Al3NiPdPtZr3 in No. 190 by TPSS (remark: doubtful: it includes the strain energy of another functional's geometry) → total energy with respect to the P-6-ordered phase -1.689 meV per atom